First-principles data

When Cu11O3 (copper oxide) (space group C2/c) is calculated with r2SCAN, the K0 is 130 GPa.
When TiBBi (space group Cmcm) is calculated with r2SCAN, the K0 is 44 GPa.
When the Co-Al compound Co2Al9 (space group P21/c) is calculated with r2SCAN, the K0 is 116 GPa.
We ran r2SCAN on CuVO3 (copper vanadium oxide) (space group C2/m) and found that its K0 is 107 GPa.